DFT results

Formula & Space group & System & Method & Energy difference ΔE with respect to the unstrained lattice [meV atom⁻¹] & Stress along the uniaxial loading direction (positive for tension) [GPa] \\
\hline
rhombohedral ZnGdPO & No. 166 & [1-100] axis strained by +1%, remaining dimensions unchanged & MACE-MPA-0 (machine-learned potential) & 0.945 & 1.754 \\
tetragonal ordered Sn0.1Si0.4Ge0.5 & No. 119 & +1% uniaxial deformation along [110] & PET-MAD-S 1.6 (machine-learned potential) & 0.607 & 0.842 \\